HfZrNi [Fmmm, orthorhombic] by r²SCAN -> net magnetic moment μ 0.00 μ_B/atom
Cs2RhH5 [P4/mmm, tetragonal] by r²SCAN -> net magnetic moment μ 0.00 μ_B/atom
Cs2CrSnBr6 [P4/mmm, tetragonal] by r²SCAN+rVV10 -> net magnetic moment μ 0.00 μ_B/atom
Na3LuF6 [R3, rhombohedral] by r²SCAN -> net magnetic moment μ 0.00 μ_B/atom
Ni3Pd3Ge2As [P-62m, hexagonal] by LDA -> net magnetic moment μ 0.00 μ_B/atom
BaAl2O(BO3)2 [R32, rhombohedral] by PBEsol -> net magnetic moment μ 0.00 μ_B/atom
CsRbPd2Te4 [R-3m] by r²SCAN+rVV10 -> net magnetic moment μ 0.00 μ_B/atom
Ba2TiTeO6 [Fm-3m] by HSE06 -> net magnetic moment μ 0.00 μ_B/atom
Y3GaO6 [Cmc2_1, orthorhombic] by r²SCAN -> net magnetic moment μ 0.00 μ_B/atom
TiNI [P42/nmc] by r²SCAN+D4 -> net magnetic moment μ 0.00 μ_B/atom
KSi2N3 [Cmc2_1, orthorhombic] by r²SCAN -> net magnetic moment μ 0.00 μ_B/atom
Cs2ZrSeCl4 [Immm, orthorhombic] by r²SCAN -> net magnetic moment μ 0.00 μ_B/atom
TaGaAl2 [I4/mmm, tetragonal] by r²SCAN -> net magnetic moment μ 0.00 μ_B/atom
RbIn4Bi3 [P4/mmm, tetragonal] by r²SCAN+rVV10 -> net magnetic moment μ 0.00 μ_B/atom
Ca4Hf5N8 [P-3m1, trigonal] by r²SCAN+rVV10 -> net magnetic moment μ 0.00 μ_B/atom
SrSnSe2 [R-3m] by r²SCAN -> net magnetic moment μ 0.00 μ_B/atom
Ca5Zr3F22 [P2_12_12, orthorhombic] by r²SCAN -> net magnetic moment μ 0.00 μ_B/atom
Li8GeO6 [R-3, rhombohedral] by HSE06 -> net magnetic moment μ 0.00 μ_B/atom
Tl2SiF6 [Fm-3m] by r²SCAN+rVV10 -> net magnetic moment μ 0.00 μ_B/atom
BaSrBe4N4 [I422, tetragonal] by r²SCAN -> net magnetic moment μ 0.00 μ_B/atom
La2NiPd5 [P4/mmm, tetragonal] by r²SCAN -> net magnetic moment μ 0.00 μ_B/atom
antifluorite lithium oxide by PBE0 -> net magnetic moment μ 0.00 μ_B/atom
BaSrTi2O6 [R3m] by r²SCAN -> net magnetic moment μ 0.00 μ_B/atom
InSbSi2Te6 [R3] by r²SCAN+rVV10 -> net magnetic moment μ 0.00 μ_B/atom
CaSiH [R-3m] by r²SCAN+rVV10 -> net magnetic moment μ 0.00 μ_B/atom
Li4CuAs2 [R3m] by r²SCAN -> net magnetic moment μ 0.00 μ_B/atom
Y2HS2 [P6_3/mmc, hexagonal] by r²SCAN+rVV10 -> net magnetic moment μ 0.00 μ_B/atom
LiZnGa2 [P4/mmm, tetragonal] by LDA -> net magnetic moment μ 0.00 μ_B/atom
Li2Be2Se3 [R-3m, rhombohedral] by HSE06+D3 -> net magnetic moment μ 0.00 μ_B/atom
Nd2SbTe3 [P4mm, tetragonal] by r²SCAN+rVV10 (remark: 4f moments left out) -> net magnetic moment μ 0.00 μ_B/atom
NaSbBr3F [P-1, triclinic] by r²SCAN -> net magnetic moment μ 0.00 μ_B/atom
Li2TaH5 [R-3m, rhombohedral] by r²SCAN -> net magnetic moment μ 0.00 μ_B/atom